First-principles data

1. α-Al₂O₃, C–N defect pair (C_O–N_O), charge +2, spin 1/2, about C1 symmetry, nucleus: N with 1 C at 1.41 Å and 4 Al at 1.92 to 2.25 Å, part of the defect, 1.41 Å from the atom with the most spin: HSE06 hybrid DFT ¹⁴N isotropic hyperfine coupling constant 1.70 MHz, nitrogen-14 anisotropic hyperfine parameter (A∥ − a)/2 7.75 MHz, ¹⁴N nuclear quadrupole coupling constant 2.76 MHz, quadrupole asymmetry parameter 0.60, ∫(ρ↑ − ρ↓) dV over the atom's Voronoi cell 0.139 electrons, s-orbital spin population in the atom's PAW sphere 0.002 electrons
2. H-passivated Si(001)-2×1, except at the reaction site, with a single Sb atom in the closest non-bonded top-layer site of the same type, reaction SiH2Cl2(g) → SiH2Cl* + Cl* (dissociative adsorption) at the two atoms of one dimer (bare Si and bare Si), no H on Sb, 2.36 nm² cell: RPBE//r2SCAN+rVV10 (remark: r2SCAN+rVV10 missed its lab check on barriers) activation energy from the adsorbed state 0.09 eV, apparent activation energy (TS relative to the separated reactants) 0.19 eV, reverse barrier 1.87 eV, maximum uphill energy along the reaction pathway, from any state to any later one 0.19 eV
3. Al₀.₇₅Sc₀.₂₅N (wurtzite), Ga content 8.33% of cation sites, (0001) film at -1% biaxial strain, one quasi-random Al32Sc12Ga4N48 cell: DFT (PBEsol) (remark: the same calculation in r2SCAN+rVV10 missed its lab check) high-frequency dielectric constant perpendicular to the c axis 5.28, high-frequency dielectric constant parallel to the c axis 5.54
4. gaseous ReO2(OH)⁺, doublet, cation of: hydroxodioxorhenium: ωB97X-D3(BJ) shortest central atom–ligand distance d(Re–O) 1.657 Å, maximum Re–O distance (central atom to ligand) 1.796 Å, smallest oxygen–rhenium–oxygen angle 110 °, largest oxygen–rhenium–oxygen bond angle 120 °
5. N monovacancy near the interface of h-BN-capped monolayer WSe₂, 1.9 Å into the h-BN from interface 1, total charge +1, reaction: the N vacancy + H2 → 2 H on its cations: r2SCAN+rVV10 + transition-state theory with a kT/h prefactor (remark: one path at one site in one model; an end point may not be fully relaxed; may include a change elsewhere in the stack; not checked against measurements) lg(kf/s⁻¹), ZPE-corrected, at 125 °C 10.4, lg(kf/s⁻¹), ZPE-corrected, at 400 °C 11.6, decadic logarithm of the ZPVE-corrected rate constant of the reverse reaction in s⁻¹ at 125 °C -11.3, decadic logarithm of the ZPVE-corrected rate constant of the reverse reaction in s⁻¹ at 400 °C -1.2
6. CH₂CH* → CH₂* + CH* on Si-terminated Mo₃Si(110): harmonic transition-state theory on rev-vdW-DF2 (remark: this method missed its lab check on barriers) log10 of the forward rate coefficient in s⁻¹ at 200 °C 1.1, log10 of the forward rate coefficient in s⁻¹ at 300 °C 3.2, log10 of the forward rate coefficient in s⁻¹ at 400 °C 4.7, base-10 logarithm of the per-site reverse rate constant in s⁻¹ at 300 °C and unit coverages 5.6
7. gas-phase dissociative ionization e⁻ + HfCp2Me2 → HfCp2Me + CH3⁺ + 2 e⁻: ωB97M-V//ωB97X-D3(BJ) (remark: not checked against measurements) minimum energy thermochemically required for the reaction at 0 K 12.69 eV
8. bare Ru(0001), band of the twist of CH2 bonded to C and S (mixed with the rock of CH3 bonded to C; one mode per cell) at the reacting site after the step EtSH → SEt* + H* (EtSH dissociates at a bond to H), 1.0 nm² cell: rev-vdW-DF2 (remark: not checked against measurements; the product may have lower forms) infrared band strength per cell for out-of-plane polarisation 0.0 km/mol